{"formula": "Tm3Rh3Ga8", "sg": "Immm", "xc": "DFT (r2SCAN)", "volume-normalised absorption cross-section of a small spherical particle in water over 400–700 nm [μm²/μm³]": 13, "volume-normalised absorption cross-section of a small spherical particle in water over 700–1350 nm [μm²/μm³]": 5.7}